Calculated properties

Ba2LuAsO6 (Fm-3m) / SevenNet-l3i5+D3(BJ) (machine-learned potential) / atomic volume: 13.5 A^3/atom